DFT results

formula & space group & functional & magnetization M [μB/atom] \\
\hline
BaRbSbO₄ & Pnma, No. 62 & r²SCAN & 0.0 \\